Calculated properties

HSE06 predicts that ordered Zr$_{0.25}$Ti$_{0.75}$O$_2$ [I$\bar{4}$2m, no. 121] (remark: doubtful: it includes the strain energy of another functional's geometry) has a mixing energy relative to ZrO$_2$ and TiO$_2$ in the P42/nmc structure of -6.413 meV atom⁻¹.